Computed values

a free-standing Hf0.5Zr0.5O2 slab (parent phase: polar orthorhombic Pca21, orientation: (011), cation layers: 4) (3 H2O adsorbed per side and 1 H⁺ moved to the negative side from the positive side for every 37 Å², alternately stacked Hf and Zr planes, polar direction parallel to c) was studied in r²SCAN+rVV10 (remark: not checked against measurements; sensitive to the arrangement of H; the k-mesh can miss a band edge), where its bulk-based EA of the positively polarized surface equals 2.30 eV and its Eea relative to the bulk conduction-band edge (negatively polarised face) equals 1.46 eV.

a free-standing (01-11) film of 8 cation layers cut from hexagonal (P-3m1) La2O3 (indexed on a 3.9 × 3.9 × 6.1 Å cell, bare) was studied in one-shot HSE06 on r²SCAN+rVV10 orbitals and geometries (remark: not checked against measurements; the k-mesh can miss a band edge), where its electron affinity from the bulk CBM, averaged over both surfaces equals 0.47 eV.

Within one-shot HSE06 on r²SCAN+rVV10 orbitals and geometries, a vacuum-separated HfO2 (-111) slab containing 8 cation layers and constructed from the monoclinic structure (space group P21/c) (nothing adsorbed on either face) (remark: not checked against measurements; the k-mesh can miss a band edge) is found to have an electron affinity from the bulk CBM, averaged over both surfaces of 2.27 eV.

Within one-shot HSE06 on r²SCAN+rVV10 orbitals and geometries, an unsupported 5-cation-layer slab model of the brookite TiO2 (111) surface (indexed with a = 9.2 Å, b = 5.4 Å, c = 5.1 Å, no adsorbates) (remark: not checked against measurements; one-shot gaps come out too wide in this compound; the k-mesh can miss a band edge) is found to have a χ (mean of both faces) of 3.96 eV and a theoretical band gap (counting any surface states) of 4.33 eV.